{"compound": "RhAgP2O8", "space_group": "C2/m", "method": "HSE12s", "largest local spin magnetic moment μ_spin [μB]": 0.641}
{"compound": "FePd2O6", "space_group": "P-31m", "system": "nanosheet, number of layers: 2", "method": "r2SCAN+rVV10", "remark": "doubtful", "largest local spin magnetic moment μ_spin [μB]": 3.456}
{"compound": "neodymium ditelluride (NdTe2)", "space_group": "P4/nmm", "method": "optPBE-vdW", "largest local spin magnetic moment μ_spin [μB]": 3.081}
{"compound": "Y3CoAlS7", "space_group": "P6_3", "method": "DFT (r2SCAN)", "largest local spin magnetic moment μ_spin [μB]": 1.058}
{"compound": "SrRuNiO6", "space_group": "P312", "system": "(11-20) surface, 5.0 Å thin film", "method": "DFT (PBEsol)", "largest local spin magnetic moment μ_spin [μB]": 1.825}
{"compound": "AgNi2GaF8", "space_group": "Cmmm", "method": "HISS", "largest local spin magnetic moment μ_spin [μB]": 1.828}
{"compound": "kotoite-type Mn3B2O6", "method": "DFT (r2SCAN)", "remark": "not the ground state", "largest local spin magnetic moment μ_spin [μB]": 4.409}
{"compound": "potassium perruthenate (KRuO4)", "space_group": "I4_1/a", "system": "(100) surface, 8.5 Å thin film", "method": "hybrid DFT (HSE06)", "remark": "doubtful: the result may owe much to the strain of another method's geometry", "largest local spin magnetic moment μ_spin [μB]": 0.628}
{"compound": "chromium diarsenide (CrAs2)", "space_group": "Cmc2_1", "system": "(110) surface, 8.8 Å thin film", "method": "hybrid DFT (HSE06)", "largest local spin magnetic moment μ_spin [μB]": 3.482}
{"compound": "CoAs2O6", "space_group": "P-31m", "system": "(11-20) surface, 9.6 Å film", "method": "hybrid DFT (HSE06)", "remark": "not the ground state", "largest local spin magnetic moment μ_spin [μB]": 2.732}
{"compound": "niobium diarsenide (NbAs2)", "space_group": "C2/m", "system": "chromium dopant on a niobium site (CrNb), dopant: Cr, 16.7%", "method": "DFT (r2SCAN)", "largest local spin magnetic moment μ_spin [μB]": 2.299}
{"compound": "HfVO4", "space_group": "I4_1md", "method": "HSEsol", "largest local spin magnetic moment μ_spin [μB]": 0.984}
{"compound": "Rb3FeO3", "space_group": "C2/m", "method": "DFT (LDA)", "largest local spin magnetic moment μ_spin [μB]": 3.776}
{"compound": "Bi3InSe6", "space_group": "Cm", "system": "Hf substituting for Bi (site 1 of 3), 1 in 9", "method": "r2SCAN-L", "largest local spin magnetic moment μ_spin [μB]": 0.127}
{"compound": "potassium manganese chloride (KMnCl3)", "space_group": "P4/mbm", "system": "(100) surface, 10.3 Å thin film", "method": "BEEF-vdW", "remark": "not the ground state", "largest local spin magnetic moment μ_spin [μB]": 4.516}
{"compound": "CoI2O6", "space_group": "P2_1", "system": "(100) surface, 10.8 Å thin film", "method": "LDA+U", "largest local spin magnetic moment μ_spin [μB]": 2.679}
{"compound": "Cs4RhO4", "space_group": "C2/m", "system": "(010) surface, 13.2 Å film", "method": "HISS", "largest local spin magnetic moment μ_spin [μB]": 1.617}
{"compound": "lanthanum ferrite (LaFeO3)", "space_group": "Imma", "observed": "LaFeO3 (Pnma): ordered moment = 4.6 μB (for Fe)", "method": "HSE12s", "largest local spin magnetic moment μ_spin [μB]": 4.294}
{"compound": "LiTbSe2", "space_group": "R-3m", "system": "(11-20) surface, 4.0 Å thin film", "method": "DFT (r2SCAN)", "largest local spin magnetic moment μ_spin [μB]": 5.961}
{"compound": "RbCrI3", "space_group": "C2/m", "system": "(100) surface, 20.4 Å thin film", "method": "DFT (PBEsol)", "largest local spin magnetic moment μ_spin [μB]": 3.731}
{"compound": "potassium chromite (KCrO2)", "space_group": "P6_3/mmc", "system": "(11-20) surface, 4.6 Å thin film", "method": "DFT (r2SCAN)", "remark": "not the ground state", "largest local spin magnetic moment μ_spin [μB]": 2.611}
{"compound": "ZrVSnSe6", "space_group": "Cm", "system": "nanosheet, number of layers: 2", "method": "HSE06+D3(BJ)", "largest local spin magnetic moment μ_spin [μB]": 1.733}
{"compound": "FrVTe2", "space_group": "C2/c", "method": "r2SCAN+D3(BJ)-ATM", "largest local spin magnetic moment μ_spin [μB]": 2.093}
{"compound": "FeGe11N12O6", "space_group": "P1", "method": "LDA+U", "largest local spin magnetic moment μ_spin [μB]": 3.621}
{"compound": "samarium oxybromide (SmOBr)", "space_group": "P4/nmm", "system": "(100) surface, 3.9 Å thin film", "method": "DFT (r2SCAN)", "largest local spin magnetic moment μ_spin [μB]": 4.915}
{"compound": "alpha-PbCl2-type manganese(II) fluoride", "system": "(001) surface, 6.9 Å thin film", "method": "DFT (r2SCAN)", "remark": "not the ground state", "largest local spin magnetic moment μ_spin [μB]": 4.411}
{"compound": "NdTeCl", "system": "(001) thin film, ≈8 Å thick, Te → S substitution at the outermost Te sites", "method": "MS0", "largest local spin magnetic moment μ_spin [μB]": 2.882}
{"compound": "Cu4O3", "space_group": "I4_1/amd", "system": "molybdenum dopant on a copper site (MoCu) (2-fold site), substituted fraction x = 1/16", "method": "DFT (r2SCAN)", "remark": "doubtful: the result may have an error that comes from the set-up or the analysis", "largest local spin magnetic moment μ_spin [μB]": 1.840}
{"compound": "NiSb2O6", "space_group": "P42/mnm", "system": "(100) surface, 4.7 Å film", "method": "HISS", "largest local spin magnetic moment μ_spin [μB]": 1.771}
{"compound": "In2V2O7", "space_group": "C2/m", "system": "(110) surface, 10.3 Å film", "method": "DFT (PBEsol)", "largest local spin magnetic moment μ_spin [μB]": 0.000}
{"compound": "potassium tetrachloroferrate(III) (KFeCl4)", "space_group": "P2_1/c", "system": "(001) surface, 14.6 Å thin film", "method": "hybrid DFT (HSE06)", "largest local spin magnetic moment μ_spin [μB]": 4.042}
{"compound": "Fr2MoOCl5", "space_group": "I4mm", "system": "neutral interstitial molybdenum (Mo_i), 36-atom supercell", "method": "DFT (r2SCAN)", "remark": "doubtful", "largest local spin magnetic moment μ_spin [μB]": 2.035}